DFT results

| compound | symmetry | measured | theory | result |
|---|---|---|---|---|
| BeYRbF6 | P21/m | - | r²SCAN | maximum directional lattice thermal conductivity at 300 K from the Boltzmann transport equation with r2SCAN 2.66 W/m-K; phonon mean-free-path at a normalised accumulated thermal conductivity of 0.5 at 300 K (Peierls–Boltzmann equation, r²SCAN) 17.6 nm; r2SCAN-BTE orientationally averaged lattice thermal conductivity at 300 K in the isotopically pure limit 2.11 W/m-K; four-phonon scattering fraction for heat-carrying modes at 300 K from the Boltzmann transport equation with r2SCAN 15 % |
| CuPt | P63/mmc | CuPt (rhombohedral mineral, R-3m): density 15.63 g/cm³ (calculated from X-ray cell) | r²SCAN | D_calc 15.74 g/cm3; decomposition energy (negative if stable) 12 meV per atom; cohesive energy 4.96 eV per atom; density of states at the Fermi level 0.38 per eV per atom |
| NbW | Cmme | - | r²SCAN, from the Fermi surface | directionally averaged Drude plasma energy 7.10 eV |
| BaBr2O4 | C2/m | - | r²SCAN | ΔEf -0.83 eV per atom |
| ZrO5S | I-4m2 | - | r²SCAN | highest piezoelectric coupling k² for thickness-longitudinal vibration 2.1 %; highest longitudinal piezoelectric charge constant 7.4 pC/N; e33,max 1.13 C/m²; max. clamped-film piezoelectric constant e31,f 2.20 C/m²; highest longitudinal piezoelectric g constant 28.8 mV m/N; maximum energy harvesting figure of merit e31,f²/ε 11.5 GPa |
| PaIrGa2 | Cmcm | - | r²SCAN | ΔEf -0.71 eV per atom |
| CuDy3GeSe7 | P63 | - | r²SCAN, for one domain at 0 K | magnitude of the longitudinal piezoelectric coefficient d33 along c 61.0 pC/N |
| Ga2MgGe2O8 | P-3 | - | r²SCAN | electron effective mass for density of states calculations 0.35 m0; smallest principal value of the conduction-band effective mass tensor 0.35 m0; largest principal value of the conduction-band effective mass tensor 0.38 m0; energy of the next band above the CBM at the same k-point, relative to the CBM 2.59 eV; hole DOS mass 12.06 m0; effective hole mass mh* along the direction of smallest mass 5.58 m0 |